First-principles data

crystal, space group, system, theory, remark, full width at half maximum of the emission band at room temperature for hole capture at charge -1 [eV]
MgZn7Se8, F-43m, "Ni on Zn's site, an ordered alloy, on the 24g site with 4 Se neighbours at a mean 2.46 Å", HSE06, this method missed its lab check on levels, 0.26
Ge4Se3S, P-1, "Ru on Ge's site, an ordered alloy, on the 2i site with 1 S + 2 Se neighbours at a mean 2.53 Å", HSE06, a charge may not be stable, 0.35
ferroelectric LiNbO3, R3c, Ir_Nb, DD-RSH-CAM, a charge may not be stable, 0.69